| formula | symmetry | functional | mean atomic volume [Å³ per atom] |
|---|---|---|---|
| lithium calcium cerium fluoride Li2CaCeF8 | No. 82 | r2SCAN+rVV10 | 12.1 |